With transition-state theory on optB88-vdW//r2SCAN+rVV10, we obtain for (cyclopentadienyl)trimethoxohafnium adsorbed on a full inhibitor layer of aniline (bound by aniline → C6H6N* + ½ H2; 2.7 per nm²) on bare W(110) surface (supercell area 1.48 nm², p_gas = 10 Pa) (remark: not checked against measurements; with estimated vibrations) a common logarithm of the fraction of sites occupied by the intact molecule at equilibrium at 250 °C, disregarding reactions of -5.4.
With transition-state theory on rev-vdW-DF2//r2SCAN+rVV10, we obtain for bis(cyclopentadienyl)dimethylhafnium adsorbed on a full inhibitor layer of pyridine (bound by pyridine → C5H4N* + ½ H2; 4.7 per nm²) on bare Cu(111) (1.48 nm² cell, gas at 10 Pa) (remark: not checked against measurements; with estimated vibrations) a common logarithm of the fraction of sites occupied by the intact molecule at equilibrium at 250 °C, disregarding reactions of -9.6.